## a-HfO$_2$ with a surface OH coverage of 6.7 per nm², reaction O-H* + GaMe3 → O-GaMe2* + CH4 (GaMe3 = trimethylgallium) at a full inhibitor layer of butanethiol (bound by BuSH + OH* → C4H9S* + H2O; 3.3 per nm²), 10 Pa gas pressure, 1.19 nm² cell
transition-state theory on r2SCAN+rVV10 results
remark: not checked against measurements; one patch of a glass that a learned potential made; with estimated vibrations
base-10 logarithm of the product desorption rate constant in s⁻¹ at 250 °C: 11.4
log10 of the reaction probability at 250 °C: -7.9